{"formula": "BN", "sg": "F-43m", "case": "C on B's site next to a vacancy of N, charge +1, spin 1/2, about C3v symmetry", "xc": "DD-PBE0 on HSE06 geometries", "spin population summed over all B atoms [electrons]": 0.32, "spin population summed over all C atoms [electrons]": 0.56, "spin population summed over all N atoms [electrons]": 0.13}